First-principles data

trigonal ScAl2F9 (scandium aluminum fluoride) (space group #164), (10-10) surface plane, a half layer of F termination above AlF, 2 F and ScF; r²SCAN; filled surface states above valence top: 0.62 eV; tensile surface stress averaged over directions: 0.0 N/m
(010)-oriented monoclinic Na3In2(PO4)3 surface (space group #15), a half layer of Na2O4 termination above Na; r²SCAN; filled surface states above valence top: 0.93 eV; empty surface states below conduction bottom: 0.38 eV; tensile surface stress averaged over directions: 0.9 N/m
Zn2SiO4 (space group R-3), (11-20) surface, ending in half a plane of O over 2 O and Zn2Si; r²SCAN; filled surface states above valence top: 0.69 eV; tensile surface stress averaged over directions: -0.8 N/m
orthorhombic Ba2MnS3 (barium manganese sulfide) (space group #62), (101) surface plane, Mn termination above 2 S; r2SCAN+rVV10; filled surface states above valence top: 0.31 eV; tensile surface stress averaged over directions: 0.6 N/m
monoclinic Mg2CdO3 (magnesium cadmium oxide) (space group #9), (010) surface plane, MgCdO termination above O; r²SCAN; filled surface states above valence top: 0.27 eV; tensile surface stress averaged over directions: -0.7 N/m
Zn2GeSiN4 (space group P21), (001) surface, ending in N over ZnGe; r²SCAN; filled surface states above valence top: 0.20 eV; empty surface states below conduction bottom: 0.37 eV; tensile surface stress averaged over directions: -0.3 N/m
(001)-oriented monoclinic ZnAl2Se2S2 surface (space group #5), a half layer of AlSe2 termination above ZnAlS2; r²SCAN; filled surface states above valence top: 0.30 eV; tensile surface stress averaged over directions: 0.4 N/m
(10-17)-oriented rhombohedral Ba2La2NiTe2O12 surface (space group #148), O termination above O, a half layer of Ni, BaLa, TeO, O and O; r2SCAN+U; filled surface states above valence top: 0.17 eV; empty surface states below conduction bottom: 0.68 eV; tensile surface stress averaged over directions: 0.7 N/m
monoclinic Lu2Ti2O7 (lutetium titanium oxide) (space group #12), (001) surface plane, a half layer of O termination above Ti; r²SCAN; filled surface states above valence top: 0.94 eV; empty surface states below conduction bottom: 1.16 eV; tensile surface stress averaged over directions: 0.0 N/m
orthorhombic Ca3InP3 (calcium indium phosphide) (space group #62), (101) surface plane, Ca termination above Ca, P and P; r²SCAN; filled surface states above valence top: 0.37 eV; empty surface states below conduction bottom: 0.53 eV; tensile surface stress averaged over directions: 0.4 N/m
Bi3CuO6 (space group P2/m), (110) surface, ending in O over O and BiO; r²SCAN; filled surface states above valence top: 0.30 eV; tensile surface stress averaged over directions: 0.0 N/m
(001)-oriented orthorhombic Ba3BAsS7 surface (space group #62), a half layer of S termination above As; r2SCAN+rVV10; filled surface states above valence top: 0.11 eV; tensile surface stress averaged over directions: 0.0 N/m